Compound & Case & Theory & Remark & Solution energy (taking up bixbyite In2O3 and giving off monoclinic HfO2) [eV per In] & Magnitude of the change on doping in the vacuum-level step [eV] \\
\hline
T-phase (P42/nmc) Hf0.5Zr0.5O2 (101) film with 6 layers of metal ions and vacuum on both sides & 3.6 × 3.6 × 5.2 Å indexing cell, Hf and Zr planes alternating, bare, 2 Hf replaced by In with 1 O vacancy per 45 Å², dopants in the central layers & r2SCAN+rVV10 & not checked against measurements; the doped film is only metastable; includes a rearrangement of a face & 0.579 & 0.33 \\